DFT results

FePtNi6 (P4/mmm) by PET-OMat-S (machine-learned potential) -> VRH shear modulus G 89.15 GPa, VRH Young's modulus 231.8 GPa, elastic stiffness c11 264.7 GPa, elastic stiffness c12 158.2 GPa, elastic stiffness c13 155.5 GPa, elastic stiffness c33 269.7 GPa